Calculated properties

With SevenNet-l3i5+D3(BJ) (machine-learned potential), we obtain for Zn substituting for In in LiInBr2I2 (P2/m) (1 in 4) a substitutional energy of 0.67 eV.